Calculated properties

| Crystal | Case | Theory | Result |
|---|---|---|---|
| the reaction CCCH2O* → CH2CC* + O* on Cu(111) | - | harmonic transition-state theory on RPBE//rev-vdW-DF2 | log10 of the forward rate constant in s⁻¹ at 200 °C 5.4; log10 of the forward rate constant in s⁻¹ at 300 °C 6.8; log10 of the forward rate constant in s⁻¹ at 400 °C 7.8; base-10 logarithm of the per-site reverse rate constant in s⁻¹ at 300 °C and unit coverages 8.9 |
| reaction Rh(acac)(CO)2* → Rh(CH3C(O)CHC(CH2)O)(CO)2* + H* on Rh(111) precovered with 10.2 Si per nm² | 1.57 nm² cell, acac: acetylacetonate | RPBE//rev-vdW-DF2 | E_a from the adsorbed reactant 1.15 eV; apparent activation barrier, referenced to the gas-phase reactant -0.43 eV |